First-principles data

| Formula | Symmetry | Method | Mean Mg–neighbor distance (4 nearest neighbors) [Å] |
|---|---|---|---|
| Mg3ZnS3Te | Pm | DFT-PBEsol | 2.516 |
| triclinic MgCd3HgSeTe4 | P1 | DFT-r2SCAN | 2.741 |
| monoclinic Mg3Cd2HgTe6 | Cm | DFT-HSE06 | 2.801 |
| monoclinic NaMg2AlSeS3 | Cm | DFT-PBEsol | 2.493 |